MgCs6Ge6Si2 (space group Fmm2, No. 42), temperature: 300, carriers: electrons, doping: 19 by r²SCAN's bands with HSE06's correction to the gap (without spin-orbit coupling) -> theoretical electronic band gap of the bands employed 1.87 eV
Ga4CrGe (space group C2/m, No. 12) by r2SCAN -> ΔEf 0.0 eV per atom
Mn23Be6 (space group R3m) by r2SCAN -> largest atomic magnetic moment 3.66 μ_B, μ0M 0.00 T, magnitude of the spin polarization at the Fermi level 0.00 %
InCsTe2 (space group I4/mcm, No. 140) by r²SCAN+rVV10 -> net magnetization 0.0 Bohr magnetons per atom
Hf2ZnO5 (space group Cmc21, No. 36) by r2SCAN -> average volume per atom 12 Å³ per atom
Lu2BaSe4(111) surface (space group Pnma, No. 62) by r2SCAN -> surface energy per unit area 0.7 J m-2
VTi2O5 (space group C2/c, No. 15) by r²SCAN+U, by a search for non-collinear orders -> M_tot (noncollinear) 0.00 μB per formula unit
SnNiY2Se6 (space group C2/m, No. 12) by r²SCAN+rVV10 -> ΔEf -1.2 eV per atom
CdNaP (space group P4/nmm, No. 129) by r2SCAN -> ΔEf -0.4 eV per atom
Li2Ti3Bi2Te2 (space group P-3m1) by r2SCAN -> ΔEf -0.6 eV per atom
Na6Cd2O2(O2)3 (space group P3m1) by G₀W₀@HSE06 -> lowest direct HSE06+G0W0 bandgap 2.89 eV, Eg^dir − Eg (HSE06+G0W0) 0.00 eV
Tm8Te (space group P-62m, No. 189) by r2SCAN -> crystallographic density Dx 9.25 g/cm³, DOS at EF 0.88 per eV per atom
Nb3RuK2O11 (space group P1, No. 1) by r2SCAN -> ΔEf -2.4 eV per atom
Re2La2O7 (space group Fd-3m, No. 227) by HSE06 -> theoretical minimum direct energy gap 2.50 eV
RhSc2O5 (space group C2/c, No. 15) by HSE06 -> largest atomic magnetic moment 0.57 μ_B, μ0M 0.00 T, energy by which FM order is favored over the best competing order -3 meV per magnetic atom
SnPd4H2 (space group C2, No. 5) by r²SCAN+DMFT at 600 K with a fixed double counting, paramagnetic -> Eg (DMFT, paramagnetic) 0.0 eV, correlation-induced mass enhancement calculated with DMFT 1.03, electronic specific heat coefficient γ per formula unit from dynamical mean-field theory 2.7 mJ/(mol K²), largest DMFT instantaneous local moment m_inst along the spin quantisation axis 0.68 μ_B, largest PM-state long-lived site magnetic moment along one axis calculated with DMFT 0.01 μ_B
In2Pd2Co2Zr3Sb(001) surface (space group I-4m2, No. 119) by r²SCAN+rVV10 -> surface energy per unit area 1.6 J m-2
Zn2SrO3 (space group Immm, No. 71) by r2SCAN -> crystallographic density Dx 5.98 g/cm³, energy relative to the most stable decomposition products 32 meV per atom, cohesive energy Ec 4.25 eV per atom
WZn3PrN5 (space group Pna21, No. 33) by r2SCAN -> average volume per atom 14 Å³ per atom
matlockite-type strontium fluoroiodide by r²SCAN+rVV10 -> elastic shear modulus 17 GPa, elastic modulus 41 GPa
VSr2O4F (space group C2/c, No. 15) by r2SCAN -> average volume per atom 16 Å³ per atom
VLaP2 (space group Cm, No. 8) by r²SCAN+rVV10 -> largest atomic magnetic moment 1.66 μ_B, μ0M 0.01 T, magnitude of the spin polarization at the Fermi level 12 %, energy by which FM order is favored over the best competing order -82 meV per magnetic atom
RbAu (rubidium auride) (space group Pm-3m, No. 221) by r2SCAN -> net magnetization 0.0 Bohr magnetons per atom
Ga5Cr3Sr (space group P-3m1, No. 164) by r2SCAN -> average volume per atom 18 Å³ per atom
Cu2MoO6 (space group P2/c, No. 13) by r2SCAN -> largest atomic magnetic moment 0.53 μ_B, μ0M 0.00 T, energy by which FM order is favored over the best competing order -78 meV per magnetic atom
Au2CaSrAs2 (space group P-3m1, No. 164) by r²SCAN+rVV10 -> theoretical E_gap 0.0 eV
Li7Nb12O24 (space group P-1) by r2SCAN -> elastic shear modulus 72 GPa, elastic modulus 180 GPa
Be3TiZr2Si3 (space group P-62m, No. 189) by r2SCAN -> net magnetization 0.0 Bohr magnetons per atom
GaCo3Mn2(110) surface (space group Cmmm, No. 65) by r2SCAN -> WF 4.1 eV
Al2InBeSiN5(100) surface (space group P21, No. 4) by r2SCAN -> surface energy per unit area 1.9 J m-2
AlSi6 (space group Pmm2, No. 25) by r2SCAN -> net magnetization 0.0 Bohr magnetons per atom
TiCrN2 (space group R-3m, No. 166) by PBEsol -> average volume per atom 9 Å³ per atom